First-principles data

Q: What does rev-vdW-DF2 give for H2 adsorbed on Ru(0001) precovered with 1.3 PhEt per nm² (1.59 nm² cell, PhEt: ethylbenzene)?
A: The minimum bond length from adsorbed-species hydrogen to surface ruthenium is 1.72 angstrom and the H–H bond length in the adsorbate is 0.95 angstrom.